{"formula": "a-InGaZnO (In:Ga:Zn = 4:1:1)", "case": "In atom (bonded to 4 O and 1 H; to 5 O without the defect; 2.17 Å from the defect) at an O vacancy holding one H (charge +1; as H on metal; the missing O was bonded to 3 In; nearest metals In at 2.1 Å, In at 2.2 Å, In at 2.2 Å, In at 3.0 Å and In at 3.5 Å)", "xc": "r²SCAN", "remark": "not checked against measurements; a learned potential made the glass; without the cell's charged background, about 0.2 eV higher per unit of positive charge; with the core hole its sign may differ", "In 1s binding energy shift in the initial-state approximation, relative to the In mean in the pristine film [eV]": 0.46, "initial-state indium 1s core-electron binding energy minus that of the same atom without the defect [eV]": 0.60}